DFT results

We ran r2SCAN on the strontium manganese iron arsenide SrMnFeAs$_2$ [I$\bar{4}$m2, No. 119] and found that its bare plasma frequency ω$_{pl}$ is 0.33 eV, its r.m.s. Fermi speed is 1.34 ×10⁵ m/s, its product of electrical resistivity ρ and carrier mean free path λ is 678 ×10⁻¹⁶ Ω m², its lowest plasma frequency ω$_p$ is 0.28 eV, its maximum plasma energy ħω_p is 0.34 eV and its best-axis ρλ is 628 ×10⁻¹⁶ Ω m².
We ran r2SCAN on CaYPd$_4$In$_2$ intermetallic [P$\bar{6}$m2, No. 187] and found that its bare plasma frequency ω$_{pl}$ is 5.27 eV, its r.m.s. Fermi speed is 6.62 ×10⁵ m/s, its product of electrical resistivity ρ and carrier mean free path λ is 12.4 ×10⁻¹⁶ Ω m², its lowest plasma frequency ω$_p$ is 3.86 eV, its maximum plasma energy ħω_p is 5.85 eV and its best-axis ρλ is 10.3 ×10⁻¹⁶ Ω m².
When the calcium copper silver germanide Ca$_2$Cu$_4$AgGe$_3$ [P$\bar{4}$m2, No. 115] is calculated with r2SCAN, the bare plasma frequency ω$_{pl}$ is 4.94 eV, the r.m.s. Fermi speed is 6.73 ×10⁵ m/s, the product of electrical resistivity ρ and carrier mean free path λ is 14.2 ×10⁻¹⁶ Ω m², the lowest plasma frequency ω$_p$ is 3.88 eV, the maximum plasma energy ħω_p is 5.40 eV and the best-axis ρλ is 12.0 ×10⁻¹⁶ Ω m².
We ran r2SCAN on Zr$_2$Mn$_3$ intermetallic [Fdd2, No. 43] and found that its bare plasma frequency ω$_{pl}$ is 2.02 eV, its r.m.s. Fermi speed is 1.87 ×10⁵ m/s, its product of electrical resistivity ρ and carrier mean free path λ is 24.3 ×10⁻¹⁶ Ω m², its lowest plasma frequency ω$_p$ is 1.77 eV, its maximum plasma energy ħω_p is 2.28 eV and its best-axis ρλ is 19.5 ×10⁻¹⁶ Ω m².
When HfPdAu$_6$ intermetallic [C2/m, No. 12] is calculated with r2SCAN, the bare plasma frequency ω$_{pl}$ is 4.71 eV, the r.m.s. Fermi speed is 5.97 ×10⁵ m/s, the product of electrical resistivity ρ and carrier mean free path λ is 14.1 ×10⁻¹⁶ Ω m², the lowest plasma frequency ω$_p$ is 4.25 eV, the maximum plasma energy ħω_p is 5.19 eV and the best-axis ρλ is 11.9 ×10⁻¹⁶ Ω m².
When MgIn$_3$Ga$_3$ intermetallic [R$\bar{3}$, No. 148] is calculated with r2SCAN, the bare plasma frequency ω$_{pl}$ is 7.31 eV, the r.m.s. Fermi speed is 10.8 ×10⁵ m/s, the product of electrical resistivity ρ and carrier mean free path λ is 10.6 ×10⁻¹⁶ Ω m², the lowest plasma frequency ω$_p$ is 6.50 eV, the maximum plasma energy ħω_p is 7.68 eV and the best-axis ρλ is 9.88 ×10⁻¹⁶ Ω m².
When SrRuP [P4/nmm] is calculated with r2SCAN+rVV10, the bare plasma frequency ω$_{pl}$ is 2.78 eV, the r.m.s. Fermi speed is 3.51 ×10⁵ m/s, the product of electrical resistivity ρ and carrier mean free path λ is 24.3 ×10⁻¹⁶ Ω m², the lowest plasma frequency ω$_p$ is 2.10 eV, the maximum plasma energy ħω_p is 3.06 eV and the best-axis ρλ is 20.4 ×10⁻¹⁶ Ω m².
When hexagonal YbCu$_5$ is calculated with r2SCAN, the bare plasma frequency ω$_{pl}$ is 5.59 eV, the r.m.s. Fermi speed is 5.35 ×10⁵ m/s, the product of electrical resistivity ρ and carrier mean free path λ is 9.18 ×10⁻¹⁶ Ω m², the lowest plasma frequency ω$_p$ is 4.74 eV, the maximum plasma energy ħω_p is 6.98 eV and the best-axis ρλ is 6.29 ×10⁻¹⁶ Ω m².
When the thulium nickel boride Tm$_2$Ni$_3$B$_6$ [Cmmm, No. 65] is calculated with r2SCAN, the bare plasma frequency ω$_{pl}$ is 3.36 eV, the r.m.s. Fermi speed is 3.67 ×10⁵ m/s, the product of electrical resistivity ρ and carrier mean free path λ is 17.9 ×10⁻¹⁶ Ω m², the lowest plasma frequency ω$_p$ is 2.76 eV, the maximum plasma energy ħω_p is 3.69 eV and the best-axis ρλ is 15.2 ×10⁻¹⁶ Ω m².
We ran r2SCAN on Au2Ga [Cmc21] and found that its bare plasma frequency ω$_{pl}$ is 4.18 eV, its r.m.s. Fermi speed is 8.49 ×10⁵ m/s, its product of electrical resistivity ρ and carrier mean free path λ is 25.0 ×10⁻¹⁶ Ω m², its lowest plasma frequency ω$_p$ is 3.89 eV, its maximum plasma energy ħω_p is 4.39 eV and its best-axis ρλ is 23.3 ×10⁻¹⁶ Ω m².
When Zr$_2$TiNi$_3$PdAs$_4$ [Pm, No. 6] is calculated with r2SCAN, the bare plasma frequency ω$_{pl}$ is 1.13 eV, the r.m.s. Fermi speed is 2.32 ×10⁵ m/s, the product of electrical resistivity ρ and carrier mean free path λ is 94.2 ×10⁻¹⁶ Ω m², the lowest plasma frequency ω$_p$ is 0.95 eV, the maximum plasma energy ħω_p is 1.24 eV and the best-axis ρλ is 81.7 ×10⁻¹⁶ Ω m².
When Sc$_4$Rh$_3$Au intermetallic [P4/mmm, No. 123] is calculated with r2SCAN, the bare plasma frequency ω$_{pl}$ is 4.81 eV, the r.m.s. Fermi speed is 6.35 ×10⁵ m/s, the product of electrical resistivity ρ and carrier mean free path λ is 14.3 ×10⁻¹⁶ Ω m², the lowest plasma frequency ω$_p$ is 4.43 eV, the maximum plasma energy ħω_p is 5.50 eV and the best-axis ρλ is 11.5 ×10⁻¹⁶ Ω m².